MoF* on N-precovered Mo(110), 8.0 N nm⁻², simulation cell of 1.12 nm² in the surface plane; RPBE//rev-vdW-DF2 (remark: the same calculation in rev-vdW-DF2 missed its lab check on clean surfaces); E_f [reference phases: Mo(s), HF(g), H2(g)] -0.79 eV; adsorption energy relative to that on the clean surface (positive = destabilized) -0.44 eV
Rh(C2H4)(CO)2_ads on rhodium (111); optB88-vdW//rev-vdW-DF2 (remark: the same calculation in rev-vdW-DF2 missed its lab check); formation energy relative to Rh(s), CH4(g), H2O(g) and H2(g) 3.28 eV
HCO on EtCp-precovered Ru(0001) (1.9 EtCp/nm²), simulation cell of 1.59 nm² in the surface plane; rev-vdW-DF2 (remark: this method missed its lab check on clean surfaces; an adsorbed state may be short-lived); formation energy referenced to gas-phase CH4, H2O and H2 1.26 eV
interstitial O2 molecule in InGaZnO4 (amorphous, 270 K/ps cooling), next to a void, where at charge 0 it settles as triplet-state O2, both O atoms lacking metal bonds, Fermi level at the bottom of the conduction band, O2 gas as the reference state; HISS (remark: a learned potential made the glass; not checked against measurements, and a related check on crystals missed; without dispersion; one site in one model); E_f (q = 0) 0.73 eV